VTl2F4 (I4/mmm), +2.4% biaxial strain in the (001) plane, other dimensions held / GGA-PBEsol (remark: without LO-TO splitting) / highest phonon wavenumber at q = 0 (without LO–TO splitting) 399 1/cm
IrCu2 (C2/m, No. 12) / r²SCAN (remark: without LO-TO splitting) / highest phonon wavenumber at q = 0 (without LO–TO splitting) 246 1/cm
CaZn5As4 (P-3m1, No. 164) / PET-MAD-S 1.6 (machine-learned potential) (remark: without LO-TO splitting) / highest phonon wavenumber at q = 0 (without LO–TO splitting) 219 1/cm
Pb2MgSnTe4 (R3m, No. 160), -1% isotropic strain within the (11-20) plane / CHGNet 0.3.0 (machine-learned potential) (remark: without LO-TO splitting) / highest phonon wavenumber at q = 0 (without LO–TO splitting) 132 1/cm
Ga2S2Se (Cc), -3% biaxial strain in the (001) plane / GGA-PBEsol (remark: without LO-TO splitting) / highest phonon wavenumber at q = 0 (without LO–TO splitting) 393 1/cm
AlHf4N4 (I4/m, No. 87), at a pressure of 8 GPa / GGA-PBEsol (remark: without LO-TO splitting) / highest phonon wavenumber at q = 0 (without LO–TO splitting) 591 1/cm
KTlInNbTe4 (I222, No. 23) / r²SCAN (remark: without LO-TO splitting) / highest phonon wavenumber at q = 0 (without LO–TO splitting) 267 1/cm
wolframite-type gallium niobate / vdW-DF2 (remark: without LO-TO splitting) / highest phonon wavenumber at q = 0 (without LO–TO splitting) 760 1/cm
ordered CuIn0.5Al0.5O2 (C2/m, No. 12) / r²SCAN (remark: without LO-TO splitting) / highest phonon wavenumber at q = 0 (without LO–TO splitting) 724 1/cm
CrB-type yttrium monosilicide, -3% axial strain in the [010] direction / GGA-PBEsol (remark: without LO-TO splitting) / highest phonon wavenumber at q = 0 (without LO–TO splitting) 362 1/cm
ordered Sn0.5Ge0.5 (P3m1, No. 156), -0.75% isotropic strain within the (11-20) plane / MACE-MPA-0+D3(BJ) (machine-learned potential) (remark: without LO-TO splitting) / highest phonon wavenumber at q = 0 (without LO–TO splitting) 229 1/cm
TiMoAl4 (Amm2, No. 38) / GGA-PBEsol (remark: without LO-TO splitting) / highest phonon wavenumber at q = 0 (without LO–TO splitting) 380 1/cm
Nb4TaMo3 (P4/mmm) / PET-MAD-S 1.6 (machine-learned potential) (remark: without LO-TO splitting) / highest phonon wavenumber at q = 0 (without LO–TO splitting) 230 1/cm
ordered Cd0.6Hg0.4S0.8Te0.2 (Imm2, No. 44), -1.5% isotropic strain within the (100) plane / Stillinger-Weber (force field) (remark: without LO-TO splitting) / highest phonon wavenumber at q = 0 (without LO–TO splitting) 380 1/cm
stannite Cu2CdSiTe4 (I-42m, No. 121), uniaxial [100] strain of -3%, laterally clamped / GGA-PBEsol (remark: without LO-TO splitting) / highest phonon wavenumber at q = 0 (without LO–TO splitting) 364 1/cm
Gd3RbTl2S6 (C2/m) / SevenNet-l3i5 (machine-learned potential) (remark: without LO-TO splitting) / highest phonon wavenumber at q = 0 (without LO–TO splitting) 246 1/cm
CdSnPAs (I212121, No. 24) / r²SCAN (remark: without LO-TO splitting) / highest phonon wavenumber at q = 0 (without LO–TO splitting) 324 1/cm
Hf3VAl2C2 (P3m1) / MACE-MPA-0 (machine-learned potential) (remark: without LO-TO splitting) / highest phonon wavenumber at q = 0 (without LO–TO splitting) 497 1/cm
HfTaWMo (Pm, No. 6) / PET-OMat-S (machine-learned potential) (remark: without LO-TO splitting) / highest phonon wavenumber at q = 0 (without LO–TO splitting) 187 1/cm
ordered YRh2Al0.5Ga1.5 (Amm2, No. 38) / r²SCAN (remark: without LO-TO splitting) / highest phonon wavenumber at q = 0 (without LO–TO splitting) 362 1/cm
ordered Sc0.5In0.25Ga0.25N (C2/m, No. 12) / r²SCAN (remark: without LO-TO splitting) / highest phonon wavenumber at q = 0 (without LO–TO splitting) 643 1/cm
AgO (silver(II) oxide) (P42/mmc, No. 131) / vdW-DF (remark: without LO-TO splitting) / highest phonon wavenumber at q = 0 (without LO–TO splitting) 417 1/cm
rhombohedral Bi (R-3m), -1.6% biaxial strain in the (11-20) plane / HSE12 (remark: without LO-TO splitting) / highest phonon wavenumber at q = 0 (without LO–TO splitting) 121 1/cm [experimental value: unstrained Bi (rhombohedral, R-3m): highest zone-centre phonon = 100 cm⁻¹ (inelastic neutron scattering)]
KMg4Sb3 (R-3m, No. 166), +3% isotropic strain within the (0001) plane / GGA-PBEsol (remark: without LO-TO splitting) / highest phonon wavenumber at q = 0 (without LO–TO splitting) 299 1/cm